According to HSE06, a (001)-oriented intermetallic Ta2Rh2In surface in I4/mmm, tetragonal (8.4 Å film) has a density of states within about 0.2 eV of the Fermi level of 0.821 states/eV per atom. According to MS-B86bl, the (110) surface of Ru4AuAl5 in P4/mmm (8.6 Å film) has a density of states within about 0.2 eV of the Fermi level of 0.610 states/eV per atom.